| formula | symmetry | method | remark | energy per atom referenced to the Fmmm structure [meV/atom] |
|---|---|---|---|---|
| U3Si (triuranium silicide) | I4/mcm | PBEsol+SOC | doubtful: it includes the strain energy of another functional's geometry | 0.820 |